Computed values

DFT (LDA) predicts that CoCdZn4O6 (R3, no. 146) (remark: doubtful) has a DOS within ~0.4 eV of E_F of 0.227 states/eV per atom and a near-E_F spin polarization of -87.63 %.